cubic PtBe2 in Fd-3m, cubic, (2 1 1) slab
functional: PBE
surface energy: 1.76 J/m²

CN|Ge4|H with 5×10¹² electrons per cm²
functional: VASP (PBE, rigid bands)
Stark shift of the gap: -9 meV
gate voltage: -3.00 V
capacitance-equivalent thickness: 2.19 nm

Y2NiBr in Pnma
functional: r2SCAN+rVV10
largest atomic moment: 0.08 μB
magnetisation: 0.04 T
size of the spin polarisation at Fermi level: 10 %
lead of parallel spins over the best other order: 16 meV per magnetic atom

orthorhombic Th4Rh4PbSn in Pmmm, orthorhombic
functional: r2SCAN
formation energy: -0.83 eV per atom